DFT results

According to r²SCAN+rVV10, PtHo₇I₁₂ in R3̄ has a me* (DOS) of 0.89 m_0, an effective density of states in the conduction band at 300 K of 2.1e+19 cm^-3, an energy separation to the next conduction band of the same spin of 0.10 eV, a mh* of 5.7 m_0, a hole density-of-states effective mass of 5.9 m_0 and a valence-band effective DOS at 300 K of 3.6e+20 cm^-3. According to r²SCAN+U, Ta₂CrO₅N in Pc has a me* (DOS) of 1.4 m_0, an effective density of states in the conduction band at 300 K of 4.2e+19 cm^-3, an energy separation to the next conduction band of the same spin of 0.02 eV, a mh* of 11 m_0, a hole density-of-states effective mass of 8.8 m_0 and a valence-band effective DOS at 300 K of 6.5e+20 cm^-3. At the r²SCAN+rVV10 level, N₂H₈Cu₃P₄O₁₂F₄ in P2₁/c shows a me* (DOS) of 23 m_0, an effective density of states in the conduction band at 300 K of 2.8e+21 cm^-3, an energy separation to the next conduction band of the same spin of 0.02 eV, a mh* of 11 m_0, a hole eff. mass (in-plane) of 7.7 m_0 and a hole density-of-states effective mass of 13 m_0. According to r²SCAN+U, NbNiBiO₅ in P1̄ has a me* (DOS) of 3.7 m_0, an effective density of states in the conduction band at 300 K of 1.7e+20 cm^-3, an energy separation to the next conduction band of the same spin of 0.03 eV, a mh* of 3.0 m_0, a hole density-of-states effective mass of 4.3 m_0 and a valence-band effective DOS at 300 K of 2.2e+20 cm^-3. At the r2SCAN meta-GGA level, PaGdSr₂O₆ in Fm3̄m shows a me* (DOS) of 0.56 m_0, an effective density of states in the conduction band at 300 K of 1.1e+19 cm^-3, an energy separation to the next conduction band of the same spin of 0.09 eV, a mh* of 1.0 m_0, a hole density-of-states effective mass of 5.2 m_0 and a valence-band effective DOS at 300 K of 3e+20 cm^-3. According to r²SCAN+rVV10, Ga₂RaBr₆ in R3 has a me* (DOS) of 1.5 m_0, an effective density of states in the conduction band at 300 K of 4.5e+19 cm^-3, a ΔE to next CB of 0.81 eV, a mh* of 2.6 m_0, a hole density-of-states effective mass of 8.1 m_0 and a valence-band effective DOS at 300 K of 5.8e+20 cm^-3. According to r2SCAN meta-GGA, PtSr₂O₄ in I4₁/acd has a me* (DOS) of 4.3 m_0, an effective density of states in the conduction band at 300 K of 2.3e+20 cm^-3, a ΔE to next CB of 0.00 eV, a mh* of 2.1 m_0, a hole density-of-states effective mass of 5.9 m_0 and a valence-band effective DOS at 300 K of 3.6e+20 cm^-3. According to r2SCAN meta-GGA, TcPO5 in C2/c has a me* (DOS) of 4.3 m_0, an effective density of states in the conduction band at 300 K of 2.3e+20 cm^-3, an energy separation to the next conduction band of the same spin of 0.01 eV, a mh* of 1.9 m_0, a hole density-of-states effective mass of 5.7 m_0 and a valence-band effective DOS at 300 K of 3.4e+20 cm^-3. At the r2SCAN meta-GGA level, Na2CaAsF in P4/mmm shows a me* (DOS) of 0.46 m_0, an effective density of states in the conduction band at 300 K of 7.9e+18 cm^-3, a ΔE to next CB of 0.00 eV, a mh* of 0.47 m_0, a hole density-of-states effective mass of 2.3 m_0 and a valence-band effective DOS at 300 K of 8.7e+19 cm^-3. According to r²SCAN+rVV10, CuZn2AlTe4 in I-42m has a me* (DOS) of 0.14 m_0, an effective density of states in the conduction band at 300 K of 1.3e+18 cm^-3, a ΔE to next CB of 0.31 eV, a mh* of 0.56 m_0, a hole density-of-states effective mass of 0.88 m_0 and a valence-band effective DOS at 300 K of 2.1e+19 cm^-3. According to r²SCAN+rVV10, PbK₂SeS in P2₁/m has a me* (DOS) of 1.6 m_0, an effective density of states in the conduction band at 300 K of 5.1e+19 cm^-3, a ΔE to next CB of 0.97 eV, a mh* of 1.0 m_0, a hole density-of-states effective mass of 2.3 m_0 and a valence-band effective DOS at 300 K of 9e+19 cm^-3. According to r²SCAN+U, Mo₂FeRbO₈ in P3̄ has a me* (DOS) of 7.3 m_0, an effective density of states in the conduction band at 300 K of 4.9e+20 cm^-3, an energy separation to the next conduction band of the same spin of 0.07 eV, a mh* of 7.4 m_0, a hole density-of-states effective mass of 12 m_0 and a valence-band effective DOS at 300 K of 1e+21 cm^-3. According to r²SCAN+U+rVV10, V₂TlRb₃Cl₉ in C2/m has a me* (DOS) of 11 m_0, an effective density of states in the conduction band at 300 K of 9.5e+20 cm^-3, an energy separation to the next conduction band of the same spin of 1.90 eV, a hole density-of-states effective mass of 15 m_0, a valence-band effective DOS at 300 K of 1.4e+21 cm^-3 and a spacing between the uppermost valence band and the next one of like spin of 0.48 eV. According to r²SCAN+rVV10, AgPF₆ in R3̄m has a me* (DOS) of 0.58 m_0, an effective density of states in the conduction band at 300 K of 1.1e+19 cm^-3, a mh* of 16 m_0, a hole density-of-states effective mass of 34 m_0, a valence-band effective DOS at 300 K of 5e+21 cm^-3 and an energy offset between the first and second valence bands of 0.00 eV. At the r2SCAN meta-GGA level, V₅Se₂S₆ in C2/m shows a me* (DOS) of 2.6 m_0, an effective density of states in the conduction band at 300 K of 1.1e+20 cm^-3, an energy separation to the next conduction band of the same spin of 0.02 eV, an energy of the opposite-spin conduction band minimum above the CBM of 0.16 eV, a mh* of 1.8 m_0 and a hole density-of-states effective mass of 2.7 m_0. At the r2SCAN meta-GGA level, K₂Rb₂Sb₂O₅ in Cm shows a me* (DOS) of 3.7 m_0, an effective density of states in the conduction band at 300 K of 1.8e+20 cm^-3, a ΔE to next CB of 0.18 eV, a mh* of 7.2 m_0, a hole density-of-states effective mass of 7.4 m_0 and a valence-band effective DOS at 300 K of 5e+20 cm^-3.